Computed values

1. MgAl2O4 spinel (space group Fd-3m, No. 227), Ru substituting for Al: DFT (r2SCAN) distance from the Ru atom to its nearest neighbour, O (charge -1) 2.13 Å, displacement of the Ru atom from the lattice site (charge -1) 0.00 Å